Computed values

chromium–copper neutral-atom pair in isolation, lowest-energy state found, with respect to the isolated atoms by scalar-relativistic PBE0 (remark: not checked against measurements) → V(r = 1.2 Å) 29.81 eV, V(r = 1.3 Å) 18.81 eV, V(r = 1.4 Å) 11.93 eV, V(r = 1.5 Å) 7.416 eV, V(r = 1.6 Å) 4.396 eV, V(r = 1.8 Å) 0.999 eV
Al₇BN₈ in No. 8, Be_B, chemically ordered alloy by r2SCAN with HSE06 band edges (remark: a further charge may be stable; this method missed its lab check) → upper limit of the stable charge-state range 0.00 e, lower end of the stable charge-state range -1 e